sinoite (disilicon dinitride oxide), manganese atom occupying a silicon lattice site, charge -2, spin 5/2, about C1 symmetry, nucleus: Mn with 1 O at 1.92 Å and 3 N at 1.99 to 2.02 Å, part of the defect and with the most spin by HSE06 (remark: transition-metal guests' couplings missed their lab check; the orbital term is left out, and may be large) => A_iso(⁵⁵Mn) -119 MHz, dipolar part T of the ⁵⁵Mn hyperfine interaction (A∥ = a_iso + 2T) 1.21 MHz
GaN (gallium(III) nitride), pair made of a manganese atom occupying a gallium lattice site and a silicon atom occupying a gallium lattice site, charge 0, spin 5/2, about Cs symmetry, nucleus: Mn with 4 N at 2.07 to 2.13 Å, part of the defect and with the most spin by DD-PBE0 on HSE06 geometries (remark: transition-metal guests' couplings missed their lab check; the orbital term is left out, and may be large) => A_iso(⁵⁵Mn) -103 MHz, dipolar part T of the ⁵⁵Mn hyperfine interaction (A∥ = a_iso + 2T) -1.02 MHz